First-principles data

Formula; System; Functional; Remark; Result
gaseous CH2FCl; name: chlorofluoromethane; binary-encounter-Bethe (BEB) theory on G0W0 levels//ωB97X-D3(BJ); not checked against measurements; "⟨σ_ion v⟩ for Maxwellian electrons at kT_e = 2 eV 7.6e-17 m³/s; ⟨σ_ion v⟩ for Maxwellian electrons at kT_e = 3 eV 8.2e-16 m³/s; ⟨σ_ion v⟩ for Maxwellian electrons at kT_e = 5 eV 6.6e-15 m³/s; ⟨σ_ion v⟩ for Maxwellian electrons at kT_e = 10 eV 4e-14 m³/s"
gaseous CH2CN; name: cyanomethyl radical; binary-encounter-Bethe (BEB) theory on G0W0 levels//ωB97X-D3(BJ); not checked against measurements; "⟨σ_ion v⟩ for Maxwellian electrons at kT_e = 2 eV 7.8e-17 m³/s; ⟨σ_ion v⟩ for Maxwellian electrons at kT_e = 3 eV 7.8e-16 m³/s; ⟨σ_ion v⟩ for Maxwellian electrons at kT_e = 5 eV 6e-15 m³/s; ⟨σ_ion v⟩ for Maxwellian electrons at kT_e = 10 eV 3.6e-14 m³/s"
gaseous Zr(OMe)4(NCMe); name: (acetonitrile)tetramethoxozirconium; binary-encounter-Bethe (BEB) theory on G0W0 levels//ωB97X-D3(BJ); not checked against measurements; "⟨σ_ion v⟩ for Maxwellian electrons at kT_e = 2 eV 8.9e-16 m³/s; ⟨σ_ion v⟩ for Maxwellian electrons at kT_e = 3 eV 6.8e-15 m³/s; ⟨σ_ion v⟩ for Maxwellian electrons at kT_e = 5 eV 4.2e-14 m³/s; ⟨σ_ion v⟩ for Maxwellian electrons at kT_e = 10 eV 2.2e-13 m³/s"
gaseous InCl2(NH3); name: amminedichloroindium; binary-encounter-Bethe (BEB) theory on G0W0 levels//ωB97X-D3(BJ); not checked against measurements; "⟨σ_ion v⟩ for Maxwellian electrons at kT_e = 2 eV 5.7e-16 m³/s; ⟨σ_ion v⟩ for Maxwellian electrons at kT_e = 3 eV 4.2e-15 m³/s; ⟨σ_ion v⟩ for Maxwellian electrons at kT_e = 5 eV 2.4e-14 m³/s; ⟨σ_ion v⟩ for Maxwellian electrons at kT_e = 10 eV 1.1e-13 m³/s"
gaseous GeMe3(NMe2); name: (dimethylamino)trimethylgermane; binary-encounter-Bethe (BEB) theory on G0W0 levels//ωB97X-D3(BJ); not checked against measurements; "⟨σ_ion v⟩ for Maxwellian electrons at kT_e = 2 eV 6.4e-16 m³/s; ⟨σ_ion v⟩ for Maxwellian electrons at kT_e = 3 eV 4.8e-15 m³/s; ⟨σ_ion v⟩ for Maxwellian electrons at kT_e = 5 eV 3e-14 m³/s; ⟨σ_ion v⟩ for Maxwellian electrons at kT_e = 10 eV 1.6e-13 m³/s"
gaseous Nb(NH2)3; name: triamidoniobium; binary-encounter-Bethe (BEB) theory on G0W0 levels//ωB97X-D3(BJ); not checked against measurements; "⟨σ_ion v⟩ for Maxwellian electrons at kT_e = 2 eV 1.5e-15 m³/s; ⟨σ_ion v⟩ for Maxwellian electrons at kT_e = 3 eV 7.6e-15 m³/s; ⟨σ_ion v⟩ for Maxwellian electrons at kT_e = 5 eV 3.4e-14 m³/s; ⟨σ_ion v⟩ for Maxwellian electrons at kT_e = 10 eV 1.3e-13 m³/s"
gaseous ZrH2; name: zirconium dihydride; binary-encounter-Bethe (BEB) theory on G0W0 levels//ωB97X-D3(BJ); not checked against measurements; "⟨σ_ion v⟩ for Maxwellian electrons at kT_e = 2 eV 1.1e-15 m³/s; ⟨σ_ion v⟩ for Maxwellian electrons at kT_e = 3 eV 5.7e-15 m³/s; ⟨σ_ion v⟩ for Maxwellian electrons at kT_e = 5 eV 2.4e-14 m³/s; ⟨σ_ion v⟩ for Maxwellian electrons at kT_e = 10 eV 8.3e-14 m³/s"
gaseous Ir(OH); name: hydroxoiridium; binary-encounter-Bethe (BEB) theory on Hartree-Fock orbitals with an ωB97M-V threshold; "not checked against measurements; its ionization threshold is unsure"; "⟨σ_ion v⟩ for Maxwellian electrons at kT_e = 2 eV 4e-16 m³/s; ⟨σ_ion v⟩ for Maxwellian electrons at kT_e = 3 eV 2.7e-15 m³/s"
gaseous SnEtCl3; name: trichloro(ethyl)tin; binary-encounter-Bethe (BEB) theory on G0W0 levels//ωB97X-D3(BJ); not checked against measurements; "⟨σ_ion v⟩ for Maxwellian electrons at kT_e = 2 eV 3.2e-16 m³/s; ⟨σ_ion v⟩ for Maxwellian electrons at kT_e = 3 eV 3.3e-15 m³/s; ⟨σ_ion v⟩ for Maxwellian electrons at kT_e = 5 eV 2.5e-14 m³/s; ⟨σ_ion v⟩ for Maxwellian electrons at kT_e = 10 eV 1.4e-13 m³/s"
gaseous HfH2F2; name: difluorodihydridohafnium; binary-encounter-Bethe (BEB) theory on G0W0 levels//ωB97X-D3(BJ); not checked against measurements; "⟨σ_ion v⟩ for Maxwellian electrons at kT_e = 2 eV 1e-16 m³/s; ⟨σ_ion v⟩ for Maxwellian electrons at kT_e = 3 eV 1.1e-15 m³/s; ⟨σ_ion v⟩ for Maxwellian electrons at kT_e = 5 eV 7.9e-15 m³/s; ⟨σ_ion v⟩ for Maxwellian electrons at kT_e = 10 eV 4.5e-14 m³/s"
gaseous TaF4(NHMe); name: tetrafluoro(methylamido)tantalum; binary-encounter-Bethe (BEB) theory on G0W0 levels//ωB97X-D3(BJ); not checked against measurements; "⟨σ_ion v⟩ for Maxwellian electrons at kT_e = 2 eV 1e-16 m³/s; ⟨σ_ion v⟩ for Maxwellian electrons at kT_e = 3 eV 1.1e-15 m³/s; ⟨σ_ion v⟩ for Maxwellian electrons at kT_e = 5 eV 1e-14 m³/s; ⟨σ_ion v⟩ for Maxwellian electrons at kT_e = 10 eV 6.8e-14 m³/s"
gaseous GaCl(NH2)2; name: diamidochlorogallium; binary-encounter-Bethe (BEB) theory on G0W0 levels//ωB97X-D3(BJ); not checked against measurements; "⟨σ_ion v⟩ for Maxwellian electrons at kT_e = 2 eV 3e-16 m³/s; ⟨σ_ion v⟩ for Maxwellian electrons at kT_e = 3 eV 2.5e-15 m³/s; ⟨σ_ion v⟩ for Maxwellian electrons at kT_e = 5 eV 1.6e-14 m³/s; ⟨σ_ion v⟩ for Maxwellian electrons at kT_e = 10 eV 8.2e-14 m³/s"
gaseous Te(OH); name: hydroxotellurium; binary-encounter-Bethe (BEB) theory on G0W0 levels//ωB97X-D3(BJ); not checked against measurements; "⟨σ_ion v⟩ for Maxwellian electrons at kT_e = 2 eV 5.8e-16 m³/s; ⟨σ_ion v⟩ for Maxwellian electrons at kT_e = 3 eV 3.4e-15 m³/s; ⟨σ_ion v⟩ for Maxwellian electrons at kT_e = 5 eV 1.6e-14 m³/s; ⟨σ_ion v⟩ for Maxwellian electrons at kT_e = 10 eV 6.6e-14 m³/s"
gaseous Ru(CO)3(NCMe); name: (acetonitrile)tricarbonylruthenium; binary-encounter-Bethe (BEB) theory on G0W0 levels//ωB97X-D3(BJ); not checked against measurements; "⟨σ_ion v⟩ for Maxwellian electrons at kT_e = 2 eV 1.5e-15 m³/s; ⟨σ_ion v⟩ for Maxwellian electrons at kT_e = 3 eV 7.8e-15 m³/s; ⟨σ_ion v⟩ for Maxwellian electrons at kT_e = 5 eV 3.8e-14 m³/s; ⟨σ_ion v⟩ for Maxwellian electrons at kT_e = 10 eV 1.7e-13 m³/s"
gaseous ZrOCl; name: chlorooxozirconium; binary-encounter-Bethe (BEB) theory on G0W0 levels//ωB97X-D3(BJ); not checked against measurements; "⟨σ_ion v⟩ for Maxwellian electrons at kT_e = 2 eV 6.8e-16 m³/s; ⟨σ_ion v⟩ for Maxwellian electrons at kT_e = 3 eV 4e-15 m³/s; ⟨σ_ion v⟩ for Maxwellian electrons at kT_e = 5 eV 2e-14 m³/s; ⟨σ_ion v⟩ for Maxwellian electrons at kT_e = 10 eV 8.6e-14 m³/s"
gaseous Si3Cl8; name: octachlorotrisilane; binary-encounter-Bethe (BEB) theory on G0W0 levels//ωB97X-D3(BJ); not checked against measurements; "⟨σ_ion v⟩ for Maxwellian electrons at kT_e = 2 eV 5.5e-16 m³/s; ⟨σ_ion v⟩ for Maxwellian electrons at kT_e = 3 eV 5.7e-15 m³/s; ⟨σ_ion v⟩ for Maxwellian electrons at kT_e = 5 eV 4.3e-14 m³/s; ⟨σ_ion v⟩ for Maxwellian electrons at kT_e = 10 eV 2.4e-13 m³/s"
gaseous ZnI; name: zinc monoiodide; binary-encounter-Bethe (BEB) theory on G0W0 levels//ωB97X-D3(BJ); not checked against measurements; "⟨σ_ion v⟩ for Maxwellian electrons at kT_e = 2 eV 6.9e-16 m³/s; ⟨σ_ion v⟩ for Maxwellian electrons at kT_e = 3 eV 4.4e-15 m³/s; ⟨σ_ion v⟩ for Maxwellian electrons at kT_e = 5 eV 2.2e-14 m³/s; ⟨σ_ion v⟩ for Maxwellian electrons at kT_e = 10 eV 8.8e-14 m³/s"
gaseous AlCl2(AsH3); name: (arsine)dichloroaluminium; binary-encounter-Bethe (BEB) theory on G0W0 levels//ωB97X-D3(BJ); not checked against measurements; "⟨σ_ion v⟩ for Maxwellian electrons at kT_e = 2 eV 7.2e-16 m³/s; ⟨σ_ion v⟩ for Maxwellian electrons at kT_e = 3 eV 4.8e-15 m³/s; ⟨σ_ion v⟩ for Maxwellian electrons at kT_e = 5 eV 2.8e-14 m³/s; ⟨σ_ion v⟩ for Maxwellian electrons at kT_e = 10 eV 1.3e-13 m³/s"
gaseous 1,3,5-C6H3F3; name: 1,3,5-trifluorobenzene; binary-encounter-Bethe (BEB) theory on G0W0 levels//ωB97X-D3(BJ); not checked against measurements; "⟨σ_ion v⟩ for Maxwellian electrons at kT_e = 2 eV 2.5e-16 m³/s; ⟨σ_ion v⟩ for Maxwellian electrons at kT_e = 3 eV 2.1e-15 m³/s; ⟨σ_ion v⟩ for Maxwellian electrons at kT_e = 5 eV 1.4e-14 m³/s; ⟨σ_ion v⟩ for Maxwellian electrons at kT_e = 10 eV 8.2e-14 m³/s"
gaseous Mn(OAc); name: (acetato)manganese; binary-encounter-Bethe (BEB) theory on G0W0 levels//ωB97X-D3(BJ); not checked against measurements; "⟨σ_ion v⟩ for Maxwellian electrons at kT_e = 2 eV 5.7e-16 m³/s; ⟨σ_ion v⟩ for Maxwellian electrons at kT_e = 3 eV 3.2e-15 m³/s; ⟨σ_ion v⟩ for Maxwellian electrons at kT_e = 5 eV 1.7e-14 m³/s; ⟨σ_ion v⟩ for Maxwellian electrons at kT_e = 10 eV 8e-14 m³/s"
gaseous YCl3(PMe3); name: trichloro(trimethylphosphine)yttrium; binary-encounter-Bethe (BEB) theory on G0W0 levels//ωB97X-D3(BJ); not checked against measurements; "⟨σ_ion v⟩ for Maxwellian electrons at kT_e = 2 eV 6.6e-16 m³/s; ⟨σ_ion v⟩ for Maxwellian electrons at kT_e = 3 eV 5.9e-15 m³/s; ⟨σ_ion v⟩ for Maxwellian electrons at kT_e = 5 eV 4e-14 m³/s; ⟨σ_ion v⟩ for Maxwellian electrons at kT_e = 10 eV 2e-13 m³/s"
gaseous SOF2; name: thionyl fluoride; binary-encounter-Bethe (BEB) theory on G0W0 levels//ωB97X-D3(BJ); not checked against measurements; "⟨σ_ion v⟩ for Maxwellian electrons at kT_e = 2 eV 2.7e-17 m³/s; ⟨σ_ion v⟩ for Maxwellian electrons at kT_e = 3 eV 3.7e-16 m³/s; ⟨σ_ion v⟩ for Maxwellian electrons at kT_e = 5 eV 3.8e-15 m³/s; ⟨σ_ion v⟩ for Maxwellian electrons at kT_e = 10 eV 2.8e-14 m³/s"
gaseous WCp(CO)(NO); name: carbonyl(cyclopentadienyl)(nitrosyl)tungsten; binary-encounter-Bethe (BEB) theory on G0W0 levels//ωB97X-D3(BJ); "not checked against measurements; a ground state's spin is unsure"; "⟨σ_ion v⟩ for Maxwellian electrons at kT_e = 2 eV 1.7e-15 m³/s; ⟨σ_ion v⟩ for Maxwellian electrons at kT_e = 3 eV 9e-15 m³/s; ⟨σ_ion v⟩ for Maxwellian electrons at kT_e = 5 eV 4.4e-14 m³/s; ⟨σ_ion v⟩ for Maxwellian electrons at kT_e = 10 eV 1.9e-13 m³/s"
gaseous AlCl3(OH2); name: aquatrichloroaluminium; binary-encounter-Bethe (BEB) theory on G0W0 levels//ωB97X-D3(BJ); not checked against measurements; "⟨σ_ion v⟩ for Maxwellian electrons at kT_e = 2 eV 2.7e-16 m³/s; ⟨σ_ion v⟩ for Maxwellian electrons at kT_e = 3 eV 2.7e-15 m³/s; ⟨σ_ion v⟩ for Maxwellian electrons at kT_e = 5 eV 2e-14 m³/s; ⟨σ_ion v⟩ for Maxwellian electrons at kT_e = 10 eV 1.1e-13 m³/s"